Ge₂ZrSnO₆ (P4/mmm, No. 123); evGW0@r²SCAN; calculated band gap: 1.82 eV
C₂ZnN₂ (I4̄2d, No. 122), at p = 8 GPa; sX-LDA; calculated band gap: 6.40 eV
Al₂ZnB₆ (P6/mmm, No. 191), P6/mmm atomic arrangement with 50% mixed pairs; HSE12s; calculated band gap: 0.00 eV
Mg3La3Pt2Li (P-62m); SCAN; calculated band gap: 0.00 eV